Crystal & Space group & Case & Functional & Remark & Result \\
\hline
bixbyite In2O3 & Ia-3 & N on O's site next to Ti on In's site, charge +1, spin 1/2, on the In site with 6 O at a mean 2.19 Å, about C1 symmetry, nucleus: O with 3 In at 2.12 to 2.25 Å and 1 Ti at 2.14 Å, 2.58 Å from the atom with the most spin & r2SCAN on HSE06 geometries & this charge is never the stable one & quadrupole coupling eQVzz/h of ¹⁷O -2.02 MHz; net spin on the atom (in its Voronoi cell) 0.099 electrons \\
hydroxylated (1-102) surface of α-Al$_{2}$O$_{3}$ with OH coverages of 4.1 nm⁻² (terminal) and 4.1 nm⁻² (bridging) & - & C atom (bonded to H and 2 C; 2.4 Å above the adsorbate-free surface's top heavy atom; one of 2 alike) of intact adsorbed pyridine, coverage = 0.82/nm2 & r2SCAN+rVV10 & - & bond length C-H 1.08 Å; shortest bond length C-C 1.38 Å; longest bond length C-C 1.39 Å \\
nitrogen dangling bond with three Ga neighbours plus an added F atom, near the interface of Si$_{3}$N$_{4}$ grown on the polar faces of GaN & - & depth 1.0 Å in the GaN, N-polar (000-1) face against Si$_{3}$N$_{4}$, interface 2 & TASK & one site in one model; shallow levels aren't counted; a lower structure may be missing; the passivant doesn't stay bonded at the defect; the defect moves or rebonds away from this site; a nearby site is lower; a lower state of another sort isn't counted; its depth differs with its charge & stable charge with the Fermi level at the VBM of GaN 0.00 e; stable charge with the Fermi level at the CBM of GaN -2 e \\
otherwise clean adatom-terminated Ge(111)(2×2) & - & reaction F* + H* → HF(g) (recombinative desorption) at an adatom and the nearest rest atom (Ge-F and Ge-H), surface supercell of 1.66 nm² & r2SCAN+rVV10 & not checked against measurements & reaction energy (to the separated products) 1.20 eV; reaction energy (to the adsorbed products, before desorption) 0.88 eV; desorption energy of the gaseous product 0.32 eV \\
interstitial Y atom in organosilicate glass (SiCOH) with a single methyl group per Si & - & +2 charge state, Fermi level at the middle of the gap, averaged over supercells using the most stable site in each & DD-PBE0 on r2SCAN geometries & not checked against measurements; the glass is a bond-switching model & solution energy (against a free Y atom) -3.66 eV \\
adsorbate-free GaSb(110) & - & reaction Ga(CH3)3(g) → Ga(CH3)2* + CH3* (dissociative adsorption; Ga(CH3)2 goes to the Sb atom and CH3 to the Ga atom) at two bonded surface atoms (bare Ga and bare Sb), surface supercell of 1.58 nm² & r2SCAN+rVV10 & - & zero-point correction to the activation barrier (from the adsorbed state) 0.02 eV; zero-point correction to the transition-state energy (relative to the separated reactants) 0.06 eV; zero-point correction to the adsorption energy before reaction 0.04 eV; zero-point correction to the reaction energy (from the separated reactants to the product) 0.05 eV \\
gaseous SbH2I & - & name: dihydridoiodoantimony & G0W0@ωB97X-D3(BJ)//ωB97X-D3(BJ) & - & binding energy of occupied level 1 (counted from the highest, with levels of like energy grouped) 9.3 eV \\
one Cr adatom at the triangular-microfaceted B step of the Pd(111) surface & - & - & transition-state theory on r2SCAN+rVV10 with PBEsol's prefactor & this method missed its lab check on barriers; the adatom is metastable, as it's lower once it enters or rearranges the surface; the slab's magnetism may be an artefact; the prefactor is assumed, and may be tenfold off & rate per path of descending the step by exchange (25 °C) 5.1e+08 s⁻¹; rate per path of descending the step by exchange (100 °C) 2.8e+09 s⁻¹; rate per path of descending the step by exchange (250 °C) 1.9e+10 s⁻¹; rate per path of descending the step by exchange (400 °C) 5.4e+10 s⁻¹ \\
monoclinic hafnium oxide & - & W dopant on a Hf site next to a Hf vacancy, net spin moment: 0 μB for charge 0, 1 μB for charge -1 & DFT-HSE06 & one charge is never the lowest (negative U); such energies were too low in their lab check & vertical emission energy if radiative (electron capture at charge 0) 1.09 eV \\
α-quartz SiO2(10-10) with 7.6 vicinal silanols per nm² & - & etch step (*O)3SiF + HF(g) + HF(g) → (*O)2SiF2 + *OH + HF(g) (HF breaking the Si-O back bond, with a second HF as the proton's relay), 1.31 nm² cell & HSE06-D3(BJ)//r2SCAN+rVV10 with a ωB97M-V cluster correction & not checked against measurements; the reference surface relaxed to a lower form & co-adsorption energy of both molecules before reaction (negative if bound) -1.23 eV; reaction energy (from the separated reactants to the separated products) 0.15 eV; reaction energy (from the separated reactants to the adsorbed products, before desorption) -0.10 eV \\
amorphous InGaZnO_x (In/Ga/Zn molar ratio 5/1/6) & - & O atom (bonded to 1 In and 3 Zn; 3.32 Å from the defect) at interstitial H (charge +1; as a hydroxyl; nearest metals Zn at 2.4 Å, Ga at 2.5 Å, In at 2.7 Å, In at 2.7 Å and In at 3.0 Å) & LAK on r2SCAN geometries & such values missed their lab check; a learned potential made the glass; includes a lasting rearrangement of the glass & quadrupole coupling C_Q of ¹⁷O -3.10 MHz \\
periclase (magnesium oxide) & - & Zr dopant on a Mg site, charge +1, spin 1/2, about D4h symmetry, nucleus: Zr with 6 O at 2.10 to 2.18 Å, part of the defect and with the most spin & r2SCAN on HSE06 geometries & not checked against measurements & quadrupole coupling eQVzz/h of ⁹¹Zr -15.0 MHz \\
thermal ALD of TiSi2 on Si-terminated C49-TiSi2(021) (axes a < c < b) from Ti(CH3)2Cp2, then SiH3Cl & - & doses: 10 Pa for 2 s then 100 Pa for 10 s, with 5 s purges & a mean-field microkinetic model on RPBE//rev-vdW-DF2 (worse than guessing on published processes) & this model missed its lab check; the model has no sink for the precursor's carbon, so any that stays limits growth; saturation is unsure, as dense layers rebuild the surface; no growth of TiSi2; that may be false, as this functional puts deposition too far uphill & net Si growth per cycle (100 °C) 0.00 atoms/nm²; net Ti growth per cycle (100 °C) 0.00 atoms/nm²; net Si growth per cycle (200 °C) 0.00 atoms/nm²; net Ti growth per cycle (200 °C) 0.00 atoms/nm²; net Si growth per cycle (300 °C) 0.00 atoms/nm²; net Ti growth per cycle (300 °C) 0.00 atoms/nm² \\
surface reaction (CH$_{3}$)$_{3}$CNH$_{2}$_ads → CH$_{3}$C(CH$_{2}$)(CH$_{3}$)NH$_{2}$_ads + H_ads on Ru(0001) with 7.9 × 10¹⁴ cm⁻² of preadsorbed NH & - & A = 1.02 nm² & r2SCAN+rVV10//rev-vdW-DF2 & the same calculation in rev-vdW-DF2 missed its lab check on clean surfaces' barriers; any barrier to entering the layer is left out & energy of the transition state relative to the gas-phase reactant -0.32 eV \\
amorphous In-Ga oxide (In:Ga = 1:2) & - & O atom (bonded to 2 In and 2 Ga; 2.83 Å from the defect) at interstitial H (charge +1; as a hydroxyl; nearest metals In at 2.5 Å, In at 2.5 Å, In at 2.7 Å, Ga at 2.7 Å and Ga at 2.7 Å) & HSE06 on r2SCAN geometries & such values missed their lab check; a learned potential made the glass & quadrupole coupling C_Q of ¹⁷O 3.10 MHz \\
uncovered (0001) face of cobalt & - & C atom (in C2H6N; bonded to 3 H and N; one of 2 alike) of the adsorbed product of the step Ti(NMe2)4 → Ti(NMe2)3* + NMe2*, coverage = 1.19/nm2 & RPBE ΔSCF on r2SCAN+rVV10 geometries & its lab check passed, but had no case like this; the product may have lower forms & core-level C 1s binding energy (from the Fermi level, calibrated to one measured line) 285.07 eV \\
CoH(PF$_{3}$)$_{4}$ on the Si-terminated (111) surface of CoSi$_{2}$ precovered with 6.1 Co/nm² & - & A = 1.49 nm² & optB88-vdW//rev-vdW-DF2 & the same calculation in rev-vdW-DF2 missed its lab check on clean surfaces; an adsorbed state may be short-lived & adsorption energy (negative if bound) -1.23 eV \\
conversion of adsorbed Mo(acac)3 into adsorbed Mo(acac)2 plus adsorbed acac on Mo(110) covered beforehand with 4.6 CH$_{3}$ per nm² & - & 1.75 nm² cell, acac: acetylacetonate & harmonic transition-state theory on r2SCAN+rVV10//rev-vdW-DF2 & the same calculation in rev-vdW-DF2 missed its lab check on clean surfaces' barriers; may be too fast, as any rise to the separated fragments isn't counted & log10 of the forward rate constant in s⁻¹ (200 °C) -3.2; log10 of the forward rate constant in s⁻¹ (300 °C) -0.4; log10 of the forward rate constant in s⁻¹ (400 °C) 1.6 \\
V2AlC & P63/mmc & Li migration by the vacancy mechanism, on Al's site, paired with a vacancy of Al & optB86b-vdW on r2SCAN geometries & the same calculation in r2SCAN missed its lab check; diffusion in real samples may be far faster & activation energy of diffusion with equilibrium vacancies (against bulk Al) 3.79 eV \\
cubic Sc2O3 & Ia-3 & Rh on Sc's site, on the 8a site with 6 O neighbours at a mean 2.12 Å & DD-RSH-CAM & - & distance from the Rh atom to its nearest neighbour, O (charge +4) 1.88 Å; displacement of the Rh atom from the lattice site (charge +4) 0.00 Å; distance from the Rh atom to its nearest neighbour, O (charge +2) 1.95 Å; displacement of the Rh atom from the lattice site (charge +2) 0.00 Å; distance from the Rh atom to its nearest neighbour, O (charge +1) 1.98 Å; displacement of the Rh atom from the lattice site (charge +1) 0.00 Å \\
AlN (P63mc) with Si on 1.39% of the Al sites (6.7×10²⁰ cm⁻³) & - & periodic array of neutral dopants, at the undoped r2SCAN lattice, site symmetry m, no spin-orbit coupling & TASK on r2SCAN geometries & not checked against measurements; another form is close in energy, and other methods may prefer it & dopant scattering potential for electrons (rms matrix element times cell volume, between states 0.42 Å⁻¹ apart and 0.50 eV from the band edge) 50 eV Å³ \\
clean Ta(110) single-crystal surface & - & ordered monolayer of the alcohol C12H26O (R-OH → RO* + ½ H2, R = dodecyl) & rev-vdW-DF2 & not checked against measurements; a small difference, which magnifies errors & reaction energy per added molecule (on going from 3.72 to 4.35 per nm², negative if favourable) -2.9 eV; reaction energy per added molecule (on going from 4.35 to 5.21 per nm², negative if favourable) -2.6 eV \\
antipolar Pbca Hf$_{0.5}$Zr$_{0.5}$O$_{2}$ (211) slab in vacuum (5 cation layers) & - & clean film at a biaxial strain of -3%, Hf planes alternating with Zr planes, indexed to a 10.0 × 5.2 × 5.1 Å bulk cell & PBEsol on r2SCAN+rVV10 geometries & not checked against measurements & surface energy (mean of both faces, relative to the equally strained crystal) 1.07 J/m²; energy relative to the bulk monoclinic (P21/c) phase without strain 399.5 meV per cation; energy of the equally strained crystal that it was cut from relative to the bulk monoclinic (P21/c) phase without strain 116.7 meV per cation; magnitude of the difference between its faces' vacuum levels 0.61 eV \\
(0001) surface of AlN with three fluorine atoms for every four outermost aluminum atoms & - & Si atom (bonded to 2 H and 2 Cl) of intact adsorbed SiH2Cl2, coverage = 1.00/nm2 & PBEsol ΔSCF on r2SCAN+rVV10 geometries & not checked against measurements; the slab has an unscreened polarization field; at best metastable, as a reacted form is lower; a bond of the surface opens & core-level Si 2p3/2 binding-energy shift (relative to Si bonded to 2 H and 2 Cl in gaseous SiH2Cl2) 0.04 eV \\